Computed values

[PBEsol + Landauer transport] Co replacing Ti at the (011) twin boundary of C54-type TiSi2, 3.53 solute atoms per nm², with a the shortest axis and c the longest (remark: the same calculation in r2SCAN missed its lab check on pure metals' clean boundaries; the solute hardly binds there; the solute's site lies off the boundary plane; may not be converged): increase in resistance-area product over the clean boundary = 1.8 fΩ m², AR = 2.59 fΩ m², average reflection probability R = 61.2 %, ballistic Landauer conductance per unit area = 0.2368 ×10¹⁵ S/m²
[r2SCAN] Si(100)-(2×1), with one H on each dimer atom, then modified (H replaced by Cl: 3.4 per nm²), recoil ejection of SiCl from the surface, kick along the outward normal to the group SiCl as a whole, which has 3 Si-Si bonds to the surface and whose Si lies 1.96 Å below the highest atom, 1.18 nm² cell at 0 K (remark: on a coarse k-mesh that may miss the band edges): calculated slab Eg before the momentum kick = 1.63 eV
[optB88-vdW//rev-vdW-DF2] the reaction SiF4* → SiF3* + F* on Ni/Si-terminated NiSi(010) (axes b < a < c) (remark: the same calculation in rev-vdW-DF2 missed its lab check): activation energy from the adsorbed reactant = 0.73 eV, apparent activation energy relative to the gas-phase reactant = 0.46 eV
[binary-encounter-Bethe (BEB) theory on Hartree-Fock orbitals with an ωB97M-V threshold] gaseous SnCl3I, name: trichloroiodotin (remark: not checked against measurements): maximum of the total ionization cross section σ_ion(E) for electron collisions = 17.0 Å², peak position of the electron-impact ionization cross section = 64 eV
[rev-vdW-DF2] β-Si3N4(0001) functionalized with NH2 at 6.0/nm² and NH at 6.0/nm², band of the twist of CH2 bonded to C and Si (mixed with the rock of CH3 bonded to C; the higher in wavenumber of 2 such; one mode per cell) at the reacting site after the step N-H* + Si(nPr)Cl3 → N-Si(nPr)Cl2* + HCl, supercell cross-section 1.5 nm² (remark: not checked against measurements; the product may have lower forms): IR intensity per cell with the field normal to the surface = 1.2 km/mol
[LDA] wurtzite Al0.67Sc0.33N with 16.7% Ga on the cation sublattice, σ = 0, single SQS configuration, Al24Sc16Ga8N48: piezoelectrically stiffened longitudinal sound velocity along the c axis = 8.05 km/s
[r2SCAN on PBEsol geometries] copper in Fm-3m, substitutional Zr (Cu site) at the 1/2⟨110⟩ dislocation of 60° character, 1/2⟨110⟩(111) slip system, dislocation line along ⟨110⟩, one defect every 7.6 Å along the dislocation (remark: this method missed its lab check): binding energy to the dislocation (positive = attractive) = 0.56 eV
[r2SCAN + SOC] rhodium monosilicide in P21/c, crystal structure from r²SCAN, cell edges a, b, c in order of increasing length: resistivity × mean free path (constant MFP, based on direction-averaged conductivity) = 98.5 ×10⁻¹⁶ Ω m²
[scalar-relativistic r2SCAN] two-atom system of uncharged Cr and Mn in free space, lowest-lying state found, measured from the free-atom dissociation limit (remark: not checked against measurements): interaction energy ΔE_int at 0.2 Å = 11084.3 eV, interaction energy ΔE_int at 0.25 Å = 6755.1 eV, interaction energy ΔE_int at 0.3 Å = 4318.6 eV, interaction energy ΔE_int at 0.35 Å = 2903.6 eV, interaction energy ΔE_int at 0.4 Å = 2047.3 eV, interaction energy ΔE_int at 0.45 Å = 1492.0 eV
[PBE0-D4//rev-vdW-DF2] solid Sn(C5H8NS2)(Me)2Cl (C5H8NS2 has SMILES S=C([S-])N1CCCC1), molecular crystal in the P-1 structure, primitive cell of 2 formula units (remark: the same calculation in rev-vdW-DF2 missed its lab check on differences between like compounds): E_sub (no ZPE or thermal corrections) = 118.0 kJ mol⁻¹, solid-to-gas enthalpy change at 298 K = 113.0 kJ mol⁻¹, D4 London dispersion contribution to the sublimation energy (no vibrations) = 112.4 kJ mol⁻¹
[ωB97M(2)//PBE0-D3(BJ)] the gas-phase reaction Al(N(CH3)2)3 → Al(N(CH3)2)2 + N(CH3)2 (remark: not checked against measurements): reaction enthalpy at 298 K = 390.3 kJ mol⁻¹
[ωB97X-D3(BJ)] gaseous Ge(OH)(hfac)⁺, doublet, cation of: (hexafluoroacetylacetonato)(hydroxo)germanium: zero-point energy = 2.225 eV
[r2SCAN] Pca2₁ Hf0.5Zr0.5O2 with 3.12% Sr on cation sites, compensated by vacancies on 1.56% of O sites, (111) film, +3% biaxial strain, one Zr16Hf15SrO63 SQS (remark: not checked against measurements): calculated energy band gap (counting any defect levels) = 4.10 eV
[rev-vdW-DF2] α-cristobalite SiO2(101) surface with 4.9 single silanol groups per nm², band of the O-H stretch of OH bonded to Si (2 modes per cell) at the reacting site before the step O-H* + SiMe2(NMe2)2 → O-SiMe2(NMe2)* + HNMe2, supercell cross-section 1.6 nm² (remark: such values missed their lab check in r2SCAN+rVV10): intensity-weighted average harmonic wavenumber = 3622 cm-1
[RPBE//r2SCAN+rVV10] O-precovered Ru(0001) (θ = 0.25 ML, hcp hollows, 2×2 structure), reaction SiMe3(NMe2) → C5H14NSi* + H* (by C-H scission, on the surface's metal atoms; SiMe3(NMe2) = (dimethylamino)trimethylsilane), simulation cell cross-section 1.01 nm² (remark: r2SCAN+rVV10 missed its lab check on barriers): activation barrier from the adsorbed state = 0.14 eV, apparent activation energy relative to the separated reactants = 0.89 eV
[binary-encounter-Bethe (BEB) theory on Hartree-Fock orbitals with an ωB97M-V threshold] gaseous MoO2H, name: hydridodioxomolybdenum (remark: not checked against measurements; Hartree-Fock's electronic state may differ from DFT's): total EI cross section (70 eV) = 6.99 Å², total EI cross section (100 eV) = 7.11 Å², total EI cross section (200 eV) = 6.05 Å², total EI cross section (500 eV) = 3.77 Å², total EI cross section (1000 eV) = 2.34 Å²